Simulation summary

reduced-density amorphous SiO$_{2}$, one CO2 molecule, at one supercell's bottleneck, ringed by 9 Si and 9 O atoms and centred 2.83 Å from the nearest atom of the empty host, with a closest C–O contact of 2.89 Å by r2SCAN+rVV10 (remark: the glass is a bond-switching model) → hopping distance for the barrier crossing 2.7 Å, maximum net displacement of a glass atom in the jump over the barrier 0.1 Å, single-hop migration barrier from the shallower site (coarser settings) 0.11 eV, single-hop migration barrier from the deeper site (coarser settings) 0.18 eV
a-SiCN:H with 39 at.% H (modeled as Si$_{36}$N$_{22}$C$_{28}$H$_{54}$), one CO2 molecule, at the bottleneck of one simulation cell, centered 1.96 Å from the nearest atom of the unperturbed glass, shortest guest–host contact C···H 2.12 Å by r2SCAN+rVV10 (remark: the glass is a bond-switching model; for the intact gas, which may also react with the glass) → hopping distance for the barrier crossing 4.4 Å, maximum net displacement of a glass atom in the jump over the barrier 1.2 Å, single-hop migration barrier from the shallower site (coarser settings) 0.14 eV, single-hop migration barrier from the deeper site (coarser settings) 0.46 eV